Simulation summary

| Formula | Case | Method | Remark | Core-level S 2p binding-energy shift (relative to S on P's site at charge +1) [eV] |
|---|---|---|---|---|
| zinc blende gallium phosphide | Mg_Ga-S_P associate, charge 0, atom: S with 3 Ga at 2.41 Å and 1 Mg at 2.47 Å, part of the defect | HSE06 ΔSCF on r2SCAN geometries | such values missed their lab check, which had only other elements; one k-point can split like atoms by about 0.3 eV | -0.48 |